DFT results

We ran r²SCAN+U on Fe₂MoO₄ [I4₁/a, tetragonal] and found that its cell volume per atom is 11.6 Å³/atom.

We ran PBE on RbLuF4 [P4/mmm] and found that its cell volume per atom is 16.3 Å³/atom.

We ran PBE on Pt₈B₇ [Cm, monoclinic] and found that its cell volume per atom is 13.9 Å³/atom.

We ran r2SCAN on Mn2Pt5Zn [P4/mmm] and found that its cell volume per atom is 14.7 Å³/atom.

When RaSr₂TeO₆ [I4̄, tetragonal] is calculated with r2SCAN, the cell volume per atom is 15.7 Å³/atom.

When RbAg₂Br₃ [Cmc2₁, orthorhombic] is calculated with r²SCAN+rVV10, the cell volume per atom is 30.4 Å³/atom.

When Mg₂BN₂F [Imm2, orthorhombic] is calculated with r2SCAN, the cell volume per atom is 13.2 Å³/atom.

We ran r²SCAN+rVV10 on PbFeSb₂Te₅ [P4₂/m, tetragonal] and found that its cell volume per atom is 32.9 Å³/atom.

We ran r²SCAN+U on MnTi2Cl6 [P-31m] and found that its cell volume per atom is 24.4 Å³/atom.

When Tl₃ScF₆ [R3̄c, rhombohedral] is calculated with r2SCAN, the cell volume per atom is 20.1 Å³/atom.

When Ca₂IrH₅ [I4mm, tetragonal] is calculated with r2SCAN, the cell volume per atom is 11.8 Å³/atom.

When TlBiSe₂ [P6₃/mmc, hexagonal] is calculated with r²SCAN+rVV10, the cell volume per atom is 29.5 Å³/atom.

We ran r2SCAN on ZnNiF4 [Cmmm] and found that its cell volume per atom is 11.3 Å³/atom.

We ran r2SCAN on Rb₅Te₂Br [R3m, rhombohedral] and found that its cell volume per atom is 49.0 Å³/atom.

When BeFeF₅ [Cmc2₁, orthorhombic] is calculated with r²SCAN+U, the cell volume per atom is 14.0 Å³/atom.

When BaAlH5 [Pna21] is calculated with r2SCAN, the cell volume per atom is 11.7 Å³/atom.